Crystal, Functional, Remark, Result
"lead telluride (110)/silicon(100) stack, lattice match 4", r²SCAN+rVV10 with HSE06 band edges, -, valence offset (film less substrate) -0.154 eV; conduction offset (film less substrate) -0.884 eV
Ibam V6Si5(011) on P42/mnm MgF2(110), r²SCAN+rVV10 with HSE06 band edges, this method failed a lab check: a barrier's change between two metals on one substrate, electron barrier 2.00 eV; hole barrier 7.63 eV
"cuprous chromite (1-102) grown on zinc aluminum telluride (001), lattice match 3", r²SCAN+rVV10, -, work of separation 0.889 J/m²; shortest distance across 1.76 Å; interface dipole -1.26 eV
Bi₂TeO₅(100) grown on germanium(100), r²SCAN+rVV10, -, work of separation 0.764 J/m²; shortest distance across 1.93 Å; interface dipole -1.59 eV